Task: estimate the HSE06-D3(BJ)//r2SCAN+rVV10 result for tetrakis(dimethylamido)hafnium adsorbed on a full inhibitor layer of bis(dimethylamino)dimethylsilane (bound by SiMe2(NMe2)2 + H* → SiC4H12N* + C2H7N; 2.0 per nm²) on OH/NH-covered β-Si$_{3}$N$_{4}$(0001), with 6.0 OH nm⁻² and 6.0 NH nm⁻² (simulation cell cross-section 1.50 nm²) (remark: not checked against measurements; the slab has a lower form).
Answer: molecular adsorption energy (negative if bound) -0.67 eV

Task: estimate the r2SCAN+rVV10 result for tetrakis(dimethylamido)hafnium adsorbed on a full inhibitor layer of (dimethylamino)trimethylsilane (bound by SiMe3(NMe2) → SiC5H14N* + ½ H2; 1.9 per nm²), less one molecule per cell, on bare Ru(0001) slab (simulation cell cross-section 1.57 nm²) (remark: not checked against measurements).
Answer: molecular adsorption energy (negative if bound) -2.22 eV

Task: estimate the optB88-vdW//r2SCAN+rVV10 result for Mo(CO)6 adsorbed on a full inhibitor layer of trimethylamine (bound by NMe3 → C3H8N* + ½ H2; 3.4 per nm²), less one molecule per cell, on bare W(110) (1.48 nm² cell) (remark: not checked against measurements).
Answer: molecular adsorption energy (negative if bound) -0.70 eV

Q: What does r2SCAN+rVV10 give for (1-ethyl-1,4-cyclohexadiene)(ethylbenzene)ruthenium adsorbed on a full inhibitor layer of butylphosphonic acid (bound by BuPO3H2 + OH* → PC4H10O3* + H2O; 3.4 per nm²), less one molecule per cell, on OH-terminated amorphous SiO$_{2}$ (4.1 OH nm⁻²) (simulation cell cross-section 1.45 nm²) (remark: not checked against measurements; one patch of a glass that a learned potential made; the slab has a lower form)?
A: The molecular adsorption energy (negative if bound) is -0.94 eV.

Q: What does r2SCAN+rVV10 give for dimethylbis(methylcyclopentadienyl)hafnium adsorbed on model native oxide of W: a-WO$_{3}$, 4.1 OH nm⁻² (simulation cell cross-section 1.46 nm²) (remark: not checked against measurements; one patch of a glass that a learned potential made)?
A: The molecular adsorption energy (negative if bound) is -1.00 eV.

Task: estimate the rev-vdW-DF2//r2SCAN+rVV10 result for Mo(CO)6 adsorbed on clean NiAl (110) facet (simulation cell cross-section 0.92 nm²) (remark: not checked against measurements).
Answer: molecular adsorption energy (negative if bound) -0.49 eV

Q: What does ωB97M-V//r2SCAN+rVV10 give for tetrakis(ethylmethylamido)hafnium adsorbed on OH-terminated amorphous Al$_{2}$O$_{3}$ (7.2 OH nm⁻²) (simulation cell cross-section 2.22 nm²) (remark: not checked against measurements; includes a surface proton's move; one patch of a glass that a learned potential made; the slab has a lower form)?
A: The molecular adsorption energy (negative if bound) is -1.75 eV.

Q: What does HSE06-D3(BJ)//r2SCAN+rVV10 give for tetrakis(dimethylamido)hafnium adsorbed on a full inhibitor layer of butylphosphonic acid (bound by BuPO3H2 + OH* → PC4H10O3* + H2O; 5.6 per nm²), less one molecule per cell, on Cu2O(100) with 5.6 bridging OH per nm² (a model of copper's native oxide) (1.43 nm² cell) (remark: not checked against measurements; the reference layer relaxed to a lower form)?
A: The molecular adsorption energy (negative if bound) is -0.73 eV.

Task: estimate the r2SCAN+rVV10 result for tricarbonyl(trimethylenemethane)ruthenium adsorbed on a full inhibitor layer of 1-octanethiol (bound by OctSH → C8H17S* + ½ H2; 6.1 per nm²), less one molecule per cell, on bare Cu(111) (1.48 nm² cell) (remark: not checked against measurements).
Answer: molecular adsorption energy (negative if bound) -0.58 eV

Task: estimate the r2SCAN+rVV10 result for MoCl5 adsorbed on a full inhibitor layer of butylphosphonic acid (bound by BuPO3H2 + OH* → PC4H10O3* + H2O; 3.3 per nm²), less one molecule per cell, on OH-terminated amorphous HfO$_{2}$ (6.7 OH nm⁻²) (simulation cell cross-section 1.19 nm²) (remark: not checked against measurements; includes a rearrangement of the surface; one patch of a glass that a learned potential made).
Answer: molecular adsorption energy (negative if bound) -1.44 eV

Task: estimate the r2SCAN+rVV10 result for Mo(CO)6 adsorbed on a full inhibitor layer of 1-octanethiol (bound by OctSH → C8H17S* + ½ H2; 5.9 per nm²), less one molecule per cell, on bare Mo(110) slab (simulation cell cross-section 1.54 nm²) (remark: not checked against measurements; the reference layer relaxed to a lower form).
Answer: molecular adsorption energy (negative if bound) -0.44 eV

Task: estimate the r2SCAN+rVV10 result for (cyclopentadienyl)tris(dimethylamido)hafnium adsorbed on OH-terminated amorphous TiO$_{2}$ (4.1 OH nm⁻²) (simulation cell cross-section 1.46 nm²) (remark: not checked against measurements; one patch of a glass that a learned potential made; the adsorbed molecule has a nearly broken bond).
Answer: molecular adsorption energy (negative if bound) -1.87 eV